Computed values

Within r2SCAN molecular dynamics, one impact of a neutral 15 eV Ar atom on bare Ge(100), with buckled dimers (p(2×2)) (incident along the normal, on a line that passes 1.00 Å from Ge 1.6 Å below the top and 1.57 Å from Ge 3.0 Å below the top, slab at 0 K, depths below the host's highest atom, negative above it) (remark: one trajectory, not a mean) is found to have a distance from the projectile to its nearest atom (at 1.3 fs) of 3.91 Å, a distance from the projectile to its nearest atom (at 8.9 fs) of 3.49 Å, a distance from the projectile to its nearest atom (at 16.6 fs) of 2.99 Å, a distance from the projectile to its nearest atom (at 24.4 fs) of 2.53 Å, a distance from the projectile to its nearest atom (at 33 fs) of 2.03 Å and a distance from the projectile to its nearest atom (at 39.2 fs) of 1.87 Å. Within r²SCAN, an O atom (of a hydroxyl; neighbours Ga at 1.86 Å (which has 4 O), Zn at 2.16 Å (4 O), Zn at 2.20 Å (4 O); H at 1.046 Å; 1.05 Å from the defect) at interstitial H (charge -1; as a hydroxyl; nearest metals Ga at 2.3 Å, Zn at 2.4 Å, Zn at 2.6 Å, Zn at 2.7 Å and Zn at 2.9 Å) in amorphous Ga-Zn oxide (Ga:Zn = 1:1) (remark: such values missed their lab check; a learned potential made the glass; metals trap two of the electrons; the sign means little, as η is near 1) is found to have a quadrupole coupling C_Q of ¹⁷O of 3.70 MHz and a field-gradient asymmetry η of 0.80. An ordered monolayer of the carboxylic acid C11H5F17O2 (R-COOH → RCOO* + ½ H2, R = 1H,1H,2H,2H-perfluorodecyl) on clean Pd(111) single-crystal surface (packing density 2.54 molecules/nm², 1 per supercell) was studied in rev-vdW-DF2 (remark: this kind of calculation missed its lab check; r2SCAN+rVV10's magnetism here may be an artefact; such changes were mostly too negative; without spin, though the layer may be magnetic), where its change in work function on coating equals -0.45 eV. Within ωB97M-V/SMD//B3LYP-D4, the conversion of H2O2 and GeF(OH)(GeH3)2 to H2O and GeF(OH)(GeH3)(OGeH3) in an aqueous medium (1 M in pure H2O, no dissociation, no explicit solvent waters) (remark: checked against only a few measurements) is found to have a Gibbs energy of reaction at 25 °C of -375.8 kJ/mol and an electronic energy of reaction of -391.2 kJ/mol. Within HSE, the (P_N–As_N) defect complex in alpha-gallium(III) nitride (charge +1, spin 1/2, about C1 symmetry, nucleus: N with 4 Ga at 1.92 to 1.97 Å, 3.32 Å from the atom with the most spin) is found to have a principal ¹⁴N hyperfine value (smallest in size) of 7.33 MHz, a principal ¹⁴N hyperfine value (middle in size) of 7.36 MHz, a principal ¹⁴N hyperfine value (largest in size) of 17.2 MHz and a core-polarization part of the isotropic ¹⁴N hyperfine coupling of -3.24 MHz. Within r2SCAN+rVV10, the reaction Al* + THF(g) → Al(THF)* at a top Al atom (originally bonded to 3 F and 3 O) on fluorine-passivated α-Al2O3(0001) with 10.2 fluorine atoms per nm² (rebuilt surface structure, A_cell = 1.37 nm²) (remark: not checked against measurements; the surface has many rebuilt forms, and lower ones may exist) is found to have a reaction energy of the ligand's uptake of -2.32 eV. Within r²SCAN, Hf on Y's site next to Zr on Y's site in cubic Y2O3 [Ia-3] (charge 0, on the Y site with 6 O at 2.25 to 2.33 Å) (remark: such values missed their lab check, which had only other elements) is found to have an initial-state Y 3d binding-energy shift from the perfect crystal (one atom 2.9 Å from the defect's centre) of 0.21 eV, an initial-state Y 3d binding-energy shift from the perfect crystal (one atom 4.9 Å from the defect's centre) of 0.15 eV and an initial-state Y 3d binding-energy shift from the perfect crystal (one atom 5.0 Å from the defect's centre) of 0.07 eV. Within HSE06-D3(BJ)//r2SCAN+rVV10, the ligand transfer F* + SiHCl(CH3)2 → H* + SiFCl(CH3)2, which hands H to a top Al atom (originally bonded to 5 F) on α-AlF3(01-12) at the pentacoordinated surface site (periodic surface cell, 1.92 nm² in area) (remark: not checked against measurements) is found to have an adsorption energy before reaction (negative if bound) of -1.04 eV, a reaction energy (from the separated reactants to the separated products) of 0.83 eV and a reaction energy (from the separated reactants to the adsorbed products, before desorption) of 1.03 eV.